Formula	Space group	Case	Method	Result
C2H7NS	Cc	-	G0W0+BSE	binding energy of the lowest direct exciton 1.238 eV; energy of the lowest bright exciton 5.813 eV; refractive index at 589 nm with excitons 1.711
KAsSeTe	R3m, #160	-	r2SCAN	energy of formation -0.54 eV per atom
WReS2Se2	P-6m2, #187	-	r²SCAN+rVV10	volume 19.6 Å³ per atom
MgC2	P42/mnm, #136	biaxial ε∥ = -0.8%, (001) plane	PBEsol	median energy of the optical transitions 6.361 eV; energy relative to the unstrained cell 1.356 meV/atom; mean in-plane stress, positive in tension -1.981 GPa
SrRhIrGe2	I-4m2, #119	biaxial ε∥ = +0.5%, (110) plane	PET-MAD-S 1.6 (machine-learned potential)	volume 19.3 Å³ per atom
Rh6FeCuGa8	I4/mmm, #139	-	N12	net moment 0.09 μB per atom
Ni2AuZn	I4/mmm, #139	biaxial ε∥ = -1.5%, (001) plane	r2SCAN	mean Fermi velocity 3.265 10⁵ m/s; energy relative to the unstrained cell 1.700 meV/atom; mean in-plane stress, positive in tension -1.469 GPa
CaPdCuGa2	I-4m2, #119	at a pressure of 7.5 GPa	PBEsol	density of states within about 0.2 eV of the Fermi level 0.485 states/eV per atom